DFT results

* C2TiW [Pmm2]: HSE06 mean density of states in a window of roughly ±0.4 eV centred on E_F 0.475 states/eV per atom
* Pt2ScSi2 [P4/nmm], Ti-for-Sc substitution (TiSc), 1 in 8: r2SCAN mean density of states in a window of roughly ±0.4 eV centred on E_F 0.407 states/eV per atom
* AgAu2Sn [P4/mmm], neutral Au antisite on the Ag site (AuAg), 32-atom cell: vdW-DF-cx mean density of states in a window of roughly ±0.4 eV centred on E_F 0.296 states/eV per atom
* TiS [P63/mmc], In substituting for Ti, 1 in 18: PBEsol mean density of states in a window of roughly ±0.4 eV centred on E_F 0.577 states/eV per atom